Formula; Space group; Case; Theory; Remark; Result
non-crystalline In–Ga–Zn oxide with [In]:[Ga]:[Zn] = 5:1:3; -; "Zn atom (bonded to 4 O; 2.51 Å from the defect) at interstitial H (charge -1; as a hydroxyl; nearest metals Zn at 2.4 Å, Zn at 2.5 Å, In at 2.7 Å, In at 3.0 Å and Zn at 3.1 Å)"; HSE06 on r²SCAN geometries; "such values missed their lab check; a learned potential made the glass; it may ionize in a larger cell; metals trap two of the electrons, and in HSE06 such forms are almost never as stable as charge +1"; zinc-67 quadrupolar coupling C_Q 27.2 MHz
Ir(c-C(CH2CH2)CHCHCHCH)* → Ir* + c-C(CH2CH2)CHCHCHCH* on Ir(100); -; -; RPBE//rev-vdW-DF2; "an adsorbate's ring lies on the surface, and has nearly left its metal; the surface itself rearranges; the barrier may be far too high, as the path may not begin at the reactant's lowest pose; only an estimate, as no saddle converged"; barrier height from the adsorbed reactant to the transition state 0.76 eV
V_O defect in the interface region of a-HfO2 on a-Al2O3; -; at a depth of 5.5 Å in amorphous HfO2 from interface 1, 3-fold coordinated by Hf; TASK; "one site in one model; not converged with the cell's size; a lower structure may be missing; the same calculation in HSE06 missed its lab check"; E_t − E_v (+2/0), a-HfO2 4.00 eV
formation of SiH2I* and I* from SiH2I2* on the Co/Si-terminated CoSi(100) slab with CO preadsorbed at a surface density of 3.4 nm⁻²; -; surface cell area 1.17 nm²; harmonic transition-state theory on r²SCAN+rVV10//rev-vdW-DF2; "the same calculation in rev-vdW-DF2 missed its lab check on clean surfaces' barriers; the slab's lower magnetic state isn't used"; "log10 of the reverse reaction rate per site in s⁻¹ at unit coverages and 300 °C 0.7; log10 of the unblocked reaction probability per gas-surface encounter at 300 °C (no blocking by the layer) 0.0"
AlN; -; Hf–S complex (Hf_Al–S_N), ground-state structure at each charge state q; hybrid DFT (HSE06); not checked against measurements; "defect level E(+1/0) − E_v, hydrostatic strain with ΔV/V₀ = -1.5% 4.610 eV; defect level E(+1/0) − E_v, hydrostatic strain with ΔV/V₀ = +1.5% 4.588 eV; ε(+1/0) − E_VBM at -2% biaxial (001) strain 4.668 eV; ε(+1/0) − E_VBM at +2% biaxial (001) strain 4.500 eV; (+1/0) charge transition level above the VBM at -1% strain under uniaxial stress along [100], most favorable defect orientation 4.633 eV; (+1/0) charge transition level above the VBM at +1% strain under uniaxial stress along [100], most favorable defect orientation 4.601 eV"
tetragonal SrTiO3; #140; Ir-on-Ti substitution, spin state with total moment 1 μB for defect charge 0 and 0 μB for defect charge -1; HISS; "depends on the cell's size; may include a distortion of the host itself; such values missed their lab check"; "vertical PL energy, conduction band electron captured by the defect at q = 0 0.81 eV; vertical photoionisation energy for electron release from charge state -1 2.61 eV; classical (Franck-Condon) emission energy for radiative hole capture at charge -1 1.44 eV; vertical optical transition energy for hole ionization at q = 0 3.25 eV"
HfZrO4; #7; W–vacancy complex (W_Hf–V_Hf), polar orthorhombic phase, Hf and Zr in alternate (001) planes, charge -1, spin 1/2, about C1 symmetry, nucleus: Hf with 7 O at 2.02 to 2.29 Å, 3.26 Å from the atom with the most spin; DD-PBE0 on HSE06 geometries; "this charge is never the stable one; the isotropic part lacks core polarization"; "isotropic hyperfine coupling constant of ¹⁷⁷Hf -2.73 MHz; ¹⁷⁷Hf anisotropic hyperfine parameter b (A∥ = a + 2b) -0.12 MHz"
gaseous SnMe2F2; -; name: difluorodimethyltin; binary-encounter-Bethe (BEB) theory on G0W0 levels//ωB97X-D3(BJ); not checked against measurements; "σ_ion (total, electron impact, 100 eV) 11.6 Å²; σ_ion (total, electron impact, 200 eV) 9.60 Å²; σ_ion (total, electron impact, 500 eV) 5.85 Å²; σ_ion (total, electron impact, 1000 eV) 3.60 Å²"
amorphous In-Zn-O with In:Zn = 1:2; -; "O atom (bonded to 2 In and 2 Zn; 3.11 Å from the defect) at an O vacancy holding one H (charge -1; as H on metal; the missing O was bonded to 4 Zn; nearest metals Zn at 1.6 Å, Zn at 1.6 Å, Zn at 1.8 Å, Zn at 2.1 Å and Zn at 3.3 Å)"; DFT (r2SCAN); "not checked against measurements; a learned potential made the glass; it may ionize in a larger cell; metals trap two of the electrons, and in HSE06 such forms are almost never as stable as charge +1; without the cell's charged background, about 0.2 eV higher per unit of positive charge; with the core hole its sign may differ"; "initial-state O 1s core-level shift (CLS) from the mean O binding energy in the defect-free film 0.06 eV; O 1s binding energy shift in the initial-state approximation, relative to the same atom without the defect -0.02 eV"
Ti(HN(CH3)2)(N(CH3)2)Cp(NH) adsorbed on N/Ti-terminated TiN(100); -; -; RPBE//rev-vdW-DF2; "the same calculation in rev-vdW-DF2 missed its lab check; some starts fell apart, so it may be short-lived"; E_form using solid Ti and CH4, NH3 and H2 gases as references 10.34 eV
gas-phase protolysis MoO2(acac)2 + CH3CH(CH3)OH → MoO2(CH3CH(CH3)O)(acac) + Hacac; -; Hacac: acetylacetone (enol), acac: acetylacetonate; r²SCAN-D4//ωB97X-D3(BJ); the same calculation in ωB97M-V missed its lab check on transition metals' reaction enthalpies; enthalpy of reaction at 298 K 15.9 kJ mol⁻¹
Ga2O3 with an amorphous structure; -; O atom (bonded to 3 Ga at 1.83 to 1.92 Å), pristine structure from quench run 8; r²SCAN with semicore states; "such values missed their lab check; a learned potential made the glass"; C_Q (e²qQ/h) of ¹⁷O 4.70 MHz